First-principles data

r²SCAN+rVV10 run on AlF3 in the amorphous phase, reaction Al(PMe3)* + 3 F* → Al vacancy + AlF3(PMe3)(g) at a top Al atom (originally bonded to 5 F), surface area of 1.39 nm² per cell (remark: not checked against measurements; a state may be metastable; one site of one small amorphous model) finished: desorption energy of the etch product = 3.85 eV
rev-vdW-DF2//r²SCAN+rVV10 run on fluorinated monoclinic HfO2(-111) surface at a F coverage of 18.3 nm⁻², reaction Hf(NH3)* + 4 F* → Hf vacancy + HfF4(NH3)(g) at a top Hf atom (originally bonded to already come out onto the surface, 6.3 Å from its site, and has 6 F), on a reconstructed surface, cell area 1.31 nm² (remark: not checked against measurements; the surface has many rebuilt forms, and lower ones may exist; the surface is metastable, as it has a lower form) finished: desorption energy of the etch product = 2.50 eV
rev-vdW-DF2//r²SCAN+rVV10 run on fluorinated alpha-Al2O3(0001), 15.3 F/nm², reaction Al(C2H5)3* → Al vacancy + Al(C2H5)3(g) at a top Al atom (originally bonded to 3 O and 3 F), surface area of 1.37 nm² per cell (remark: not checked against measurements) finished: desorption energy of the etch product = 0.71 eV
RPBE//r²SCAN+rVV10 run on fluorinated monoclinic HfO2(-111) surface at a F coverage of 18.3 nm⁻², reaction Hf(OCH3)3* + F* → Hf vacancy + HfF(OCH3)3(g) at a top Hf atom (originally bonded to already come out onto the surface, 6.3 Å from its site, and has 6 F), on a reconstructed surface, cell area 1.31 nm² (remark: not checked against measurements; includes a rearrangement of the surface; the surface has many rebuilt forms, and lower ones may exist; the surface is metastable, as it has a lower form) finished: desorption energy of the etch product = -0.06 eV